Pt₃TeS₂Se₃, free-standing 2D crystal, +2% biaxial strain in its plane by LDA => IP 5.84 eV
AuBr, free-standing 2D crystal, -1% biaxial strain in its plane by PBE => IP 5.39 eV
SnAsSe3, sheet, +2.4% uniaxial strain in its plane, at right angles to a shortest lattice vector by r2SCAN => IP 5.28 eV
VReS4, sheet, +1% biaxial strain in its plane by AM05 => IP 5.68 eV
SnPtS₂Se₂, free-standing 2D crystal by PBEsol => IP 5.42 eV
BiSbSeTe₂, free-standing 2D crystal, +3% uniaxial strain along a shortest lattice vector, other dimensions held by PBEsol => IP 5.25 eV
Sb₂Se₃, free-standing 2D crystal, -2% biaxial strain in its plane by MS2 => IP 5.24 eV
WSSe, free-standing 2D crystal by PBEsol (remark: doubtful) => IP 5.71 eV
GaS, free-standing 2D crystal by r2SCAN+rVV10 => IP 6.58 eV
Hf₂ZrS₆, free-standing 2D crystal, +2% biaxial strain in its plane by rev-vdW-DF2 => IP 6.70 eV
SnSSe, free-standing 2D crystal by PBE (remark: doubtful) => IP 6.39 eV
GeSSe, sheet by PBE (remark: doubtful) => IP 6.04 eV